Crystal & Space group & Case & Functional & Result \\
\hline
K3LuSb2O6 & P-3m1 & 121Sb Mössbauer spectrum & DFT-r2SCAN & isomer shift against InSb (Sb) 0.65 mm/s; quadrupole coupling (Sb) 13.88 mm/s; field gradient Vzz (Sb) -31.7 ×10²¹ V/m²; field gradient's asymmetry (Sb) 0.00 \\
I1 Lu1 O4 Sb2 & P4/mmm & 121Sb Mössbauer spectrum & DFT-r2SCAN & isomer shift against InSb (Sb) -6.54 mm/s; quadrupole coupling (Sb) 7.36 mm/s; field gradient Vzz (Sb) -16.8 ×10²¹ V/m²; field gradient's asymmetry (Sb) 0.00 \\
PdSc$_6$Sb$_2$ & P-62m & 121Sb Mössbauer effect & DFT-r2SCAN & isomer shift against InSb (Sb) 1.82 mm/s; quadrupole coupling (Sb) 0.46 mm/s; field gradient Vzz (Sb) -1.05 ×10²¹ V/m²; field gradient's asymmetry (Sb) 0.00 \\
InY$_2$SbO$_7$ & Imma & 121Sb Mössbauer effect & DFT-r2SCAN & isomer shift against InSb (Sb) 8.15 mm/s; quadrupole coupling (Sb) -5.05 mm/s; field gradient Vzz (Sb) 11.5 ×10²¹ V/m²; field gradient's asymmetry (Sb) 0.39 \\
Ba2AlSb2 & Ibam & 121Sb Mössbauer spectrum & r²SCAN+rVV10 & isomer shift against InSb (Sb) 0.95 mm/s; quadrupole coupling (Sb) 6.78 mm/s; field gradient Vzz (Sb) -15.5 ×10²¹ V/m²; field gradient's asymmetry (Sb) 0.29 \\
MgTlSbTe$_3$ & P2$_1$/m & 121Sb Mössbauer effect & r²SCAN+rVV10 & isomer shift against InSb (Sb) -6.49 mm/s; quadrupole coupling (Sb) 2.13 mm/s; field gradient Vzz (Sb) -4.86 ×10²¹ V/m²; field gradient's asymmetry (Sb) 0.41 \\
Ba3Au4Sb2 & C2/m & 121Sb Mössbauer spectrum & r²SCAN+rVV10 & isomer shift against InSb (Sb) 0.77 mm/s; quadrupole coupling (Sb) 10.20 mm/s; field gradient Vzz (Sb) -23.3 ×10²¹ V/m²; field gradient's asymmetry (Sb) 0.32 \\
BiY$_6$Sb$_2$As$_3$ & C2/m & 121Sb Mössbauer effect & r²SCAN+rVV10 & isomer shift against InSb (Sb) 1.45 mm/s; quadrupole coupling (Sb) -0.06 mm/s \\
Sn$_3$Y$_{10}$Sb$_3$ & P-62m & 121Sb Mössbauer effect & DFT-r2SCAN & isomer shift against InSb (Sb) 1.56 mm/s; quadrupole coupling (Sb) -3.65 mm/s; field gradient Vzz (Sb) 8.32 ×10²¹ V/m²; field gradient's asymmetry (Sb) 0.07 \\
SnTaSb & Fddd & 121Sb Mössbauer effect & DFT-r2SCAN & isomer shift against InSb (Sb) 0.18 mm/s; quadrupole coupling (Sb) 5.71 mm/s; field gradient Vzz (Sb) -13.0 ×10²¹ V/m²; field gradient's asymmetry (Sb) 0.96 \\
GeSbSe & Pnna & 121Sb Mössbauer effect & r²SCAN+rVV10 & isomer shift against InSb (Sb) -2.39 mm/s; quadrupole coupling (Sb) 8.52 mm/s; field gradient Vzz (Sb) -19.4 ×10²¹ V/m²; field gradient's asymmetry (Sb) 0.24 \\
Ga$_2$La$_8$Sb & C2/m & 121Sb Mössbauer effect & DFT-r2SCAN & isomer shift against InSb (Sb) 1.16 mm/s; quadrupole coupling (Sb) 2.13 mm/s; field gradient Vzz (Sb) -4.87 ×10²¹ V/m²; field gradient's asymmetry (Sb) 0.75 \\
Sc$_2$BaSb$_2$ & I4/mmm & 121Sb Mössbauer effect & r²SCAN+rVV10 & isomer shift against InSb (Sb) 1.17 mm/s; quadrupole coupling (Sb) -3.53 mm/s; field gradient Vzz (Sb) 8.06 ×10²¹ V/m²; field gradient's asymmetry (Sb) 0.00 \\
Sc$_2$LiSbO$_6$ & R3 & 121Sb Mössbauer effect & DFT-r2SCAN & isomer shift against InSb (Sb) 8.00 mm/s; quadrupole coupling (Sb) -0.51 mm/s; field gradient Vzz (Sb) 1.16 ×10²¹ V/m²; field gradient's asymmetry (Sb) 0.00 \\
CuRh$_2$Sb & I4/mmm & 121Sb Mössbauer effect & DFT-r2SCAN & isomer shift against InSb (Sb) 3.38 mm/s; quadrupole coupling (Sb) 2.60 mm/s; field gradient Vzz (Sb) -5.93 ×10²¹ V/m²; field gradient's asymmetry (Sb) 0.00 \\
SbN2H6F5 & Pnma & 121Sb Mössbauer spectrum & r²SCAN+rVV10 & isomer shift against InSb (Sb) -6.62 mm/s; quadrupole coupling (Sb) 14.88 mm/s; field gradient Vzz (Sb) -33.9 ×10²¹ V/m²; field gradient's asymmetry (Sb) 0.10 \\
ZnBa$_2$Sb$_2$ & Ibam & 121Sb Mössbauer effect & r²SCAN+rVV10 & isomer shift against InSb (Sb) 1.03 mm/s; quadrupole coupling (Sb) 6.52 mm/s; field gradient Vzz (Sb) -14.9 ×10²¹ V/m²; field gradient's asymmetry (Sb) 0.13 \\
GaCdRb$_2$Sb$_2$ & Ibam & 121Sb Mössbauer effect & r²SCAN+rVV10 & isomer shift against InSb (Sb) 0.26 mm/s; quadrupole coupling (Sb) 4.40 mm/s; field gradient Vzz (Sb) -10.0 ×10²¹ V/m²; field gradient's asymmetry (Sb) 0.49 \\
PaCrSb$_2$O$_8$ & Cmmm & 121Sb Mössbauer effect & DFT-r2SCAN & isomer shift against InSb (Sb) -2.40 mm/s; quadrupole coupling (Sb) 2.11 mm/s; field gradient Vzz (Sb) -4.82 ×10²¹ V/m²; field gradient's asymmetry (Sb) 0.78 \\
Ca2Rh4Sn3Sb & P-4m2 & 121Sb Mössbauer spectrum & DFT-r2SCAN & isomer shift against InSb (Sb) 1.67 mm/s; quadrupole coupling (Sb) 5.80 mm/s; field gradient Vzz (Sb) -13.2 ×10²¹ V/m²; field gradient's asymmetry (Sb) 0.00 \\
CuPd$_6$Sb$_2$ & C2/m & 121Sb Mössbauer effect & DFT-r2SCAN & isomer shift against InSb (Sb) 1.83 mm/s; quadrupole coupling (Sb) -2.13 mm/s; field gradient Vzz (Sb) 4.85 ×10²¹ V/m²; field gradient's asymmetry (Sb) 0.48 \\
Sn$_3$SbAs$_2$ & Fmm2 & 121Sb Mössbauer effect & r²SCAN+rVV10 & isomer shift against InSb (Sb) -0.92 mm/s; quadrupole coupling (Sb) 4.31 mm/s; field gradient Vzz (Sb) -9.82 ×10²¹ V/m²; field gradient's asymmetry (Sb) 0.08 \\
Y$_5$Sb$_3$ & P6$_3$/mcm & 121Sb Mössbauer effect & r²SCAN+rVV10 & isomer shift against InSb (Sb) 1.68 mm/s; quadrupole coupling (Sb) -2.93 mm/s; field gradient Vzz (Sb) 6.68 ×10²¹ V/m²; field gradient's asymmetry (Sb) 0.18 \\
Nd$_3$SbO$_7$ & Cmcm & 121Sb Mössbauer effect & DFT-r2SCAN & isomer shift against InSb (Sb) 7.84 mm/s; quadrupole coupling (Sb) -6.29 mm/s; field gradient Vzz (Sb) 14.3 ×10²¹ V/m²; field gradient's asymmetry (Sb) 0.29 \\
BiSb & Pmma & 121Sb Mössbauer effect & r²SCAN+rVV10 & isomer shift against InSb (Sb) -2.50 mm/s; quadrupole coupling (Sb) -3.16 mm/s; field gradient Vzz (Sb) 7.21 ×10²¹ V/m²; field gradient's asymmetry (Sb) 0.31 \\
Rb2CaPbSb2 & Ibam & 121Sb Mössbauer spectrum & r²SCAN+rVV10 & isomer shift against InSb (Sb) 0.27 mm/s; quadrupole coupling (Sb) -7.71 mm/s; field gradient Vzz (Sb) 17.6 ×10²¹ V/m²; field gradient's asymmetry (Sb) 0.95 \\
Pt$_9$ScSb$_2$ & P4/mmm & 121Sb Mössbauer effect & DFT-r2SCAN & isomer shift against InSb (Sb) 0.78 mm/s; quadrupole coupling (Sb) -1.08 mm/s; field gradient Vzz (Sb) 2.47 ×10²¹ V/m²; field gradient's asymmetry (Sb) 0.00 \\
Ga$_2$SbOCl$_7$ & P2$_1$/m & 121Sb Mössbauer effect & r²SCAN+rVV10 & isomer shift against InSb (Sb) -6.59 mm/s; quadrupole coupling (Sb) 14.10 mm/s; field gradient Vzz (Sb) -32.2 ×10²¹ V/m²; field gradient's asymmetry (Sb) 0.65 \\
Sc$_{10}$Sb$_3$Te$_3$ & P-62m & 121Sb Mössbauer effect & DFT-r2SCAN & isomer shift against InSb (Sb) 1.83 mm/s; quadrupole coupling (Sb) -1.99 mm/s; field gradient Vzz (Sb) 4.54 ×10²¹ V/m²; field gradient's asymmetry (Sb) 0.22 \\
AgSbS$_3$ & R-3 & 121Sb Mössbauer effect & r²SCAN+rVV10 & isomer shift against InSb (Sb) 1.95 mm/s; quadrupole coupling (Sb) 0.12 mm/s; field gradient Vzz (Sb) -0.26 ×10²¹ V/m²; field gradient's asymmetry (Sb) 0.00 \\
Pd$_7$SbTe$_2$ & I4/mmm & 121Sb Mössbauer effect & DFT-r2SCAN & isomer shift against InSb (Sb) 1.19 mm/s; quadrupole coupling (Sb) 1.32 mm/s; field gradient Vzz (Sb) -3.01 ×10²¹ V/m²; field gradient's asymmetry (Sb) 0.00 \\
In$_4$Sb$_3$As & P-43m & 121Sb Mössbauer effect & r²SCAN+rVV10 & isomer shift against InSb (Sb) 0.49 mm/s; quadrupole coupling (Sb) 1.52 mm/s; field gradient Vzz (Sb) -3.46 ×10²¹ V/m²; field gradient's asymmetry (Sb) 0.00 \\